[GGA-PBEsol] MgCdSn2SbAs3 (Cm): computed band gap E_g = 0.0 eV